First-principles data

zinc-blende SiGe (F-43m), Ni on Si's site, an ordered alloy, charge -2, spin 1, about C3v symmetry, nucleus: Ni with 4 Ge at 2.33 Å, part of the defect and with the most spin by HSE (remark: transition-metal guests' couplings missed their lab check; much of the isotropic part may be the PAW potential's error; the orbital term is left out, and may be large) → isotropic ⁶¹Ni hyperfine interaction 22.8 MHz